Computed values

Q: What does TM give for the (101) surface of Mg4Pd5Bi (space group P4/mmm) (9.5 Å film)?
A: The computed energy band gap is 0.00 eV.

Task: estimate the HLE16 result for CaH2PbO2Br2 (space group #8).
Answer: computed energy band gap 4.41 eV

Q: What does GAM give for CaLaSi2 (space group #63)?
A: The computed energy band gap is 0.00 eV.

Q: What does optB88-vdW give for LaYSb (space group #129)?
A: The computed energy band gap is 0.00 eV.

Task: estimate the BLYP+D3(BJ) result for Al2InGaN4 (space group #82).
Answer: computed energy band gap 2.25 eV

Task: estimate the N12-SX result for the (100) surface of K4AgCl5 (space group I4) (4.8 Å film).
Answer: computed energy band gap 4.03 eV

Task: estimate the WC result for the (100) face of Li4OBr2 (space group #139) (7.8 Å film).
Answer: computed energy band gap 4.04 eV

Task: estimate the BLYP result for TiCuAgF8 (space group P3m1).
Answer: computed energy band gap 0.00 eV